formula & symmetry & functional & harmonic mean of the directional hole effective masses [m₀] \\
\hline
ordered Cd₀.₅Zn₀.₅S₀.₇₅Se₀.₂₅ & P3m1 & TASK & 0.504 \\